First-principles data

When La11Au12Bi16Sb in P-4, No. 81 is calculated with GGA-PBEsol, the compression modulus is 74 GPa.

When YZr2N3 in I4/mmm is calculated with r2SCAN+rVV10, the V/N is 12.7 Å^3/atom.

When La6IrO12 in R-3 is calculated with r²SCAN, the V/N is 16.0 Å^3/atom.

When the (10-17) surface of Hf4N3 in R-3m is calculated with r²SCAN, the workfunction is 2.97 eV.

We ran LDA on a (101)-oriented Nb3N surface in Pnma, No. 62 and found that its surface energy per unit area is 2.76 J/m².

When GdZrSb in I4/mmm is calculated with r²SCAN, the shear modulus is 36 GPa and the E is 95 GPa.

We ran HSE on NaLiS in P4/nmm, No. 129 and found that its calculated band-gap energy is 4.28 eV.

We ran r2SCAN+rVV10 on SrAlGe in P-6m2, No. 187 and found that its net spin moment is 0.00 μB/atom.